Calculated properties

## NbMoNi₆ (space group #25)
r²SCAN results
formation energy: -0.17 eV atom⁻¹

## GdTiGe (space group #129)
r²SCAN results
formation energy: -0.79 eV atom⁻¹

## Mn3F7 (space group Cc)
r2SCAN+U results
formation energy: -2.83 eV atom⁻¹

## L12 Ti₃Al (space group #221)
r²SCAN results
formation energy: -0.27 eV atom⁻¹
experiment: Ti3Al (ε): formation enthalpy -110 kJ/mol

## Pb2ScSbO6 (space group R3)
r2SCAN+rVV10 results
formation energy: -2.12 eV atom⁻¹

## MnPdF₄ (space group #30)
r2SCAN+U results
formation energy: -2.18 eV atom⁻¹

## chalcopyrite TlCuSe₂
r²SCAN results
formation energy: -0.30 eV atom⁻¹
experiment: formation enthalpy -97.2 kJ/mol, or -0.252 eV/atom (298 K, EMF)

## BiGaO3 (space group R3c)
HSE results
formation energy: -1.48 eV atom⁻¹

## MnPa₂O₆ (space group #136)
r2SCAN+U results
formation energy: -3.50 eV atom⁻¹

## TlCu₃O₄ (space group #225)
r2SCAN+rVV10 results
formation energy: -0.73 eV atom⁻¹

## Pb₆Mg₂Ge₁₁O₃₀ (space group #143)
r2SCAN+rVV10 results
formation energy: -1.85 eV atom⁻¹

## LaPt₂CuGe (space group #129)
GGA-PBE results
formation energy: -0.78 eV atom⁻¹

## La₂MgMoO₆ (space group #2)
r2SCAN+U results
formation energy: -3.18 eV atom⁻¹

## NaGdMnF₆ (space group #143)
GGA-PBE results
formation energy: -3.16 eV atom⁻¹

## NaCaCrF₆ (space group #182)
r2SCAN+U results
formation energy: -3.44 eV atom⁻¹

## CrOs₂Be (space group #225)
r²SCAN results
formation energy: 0.00 eV atom⁻¹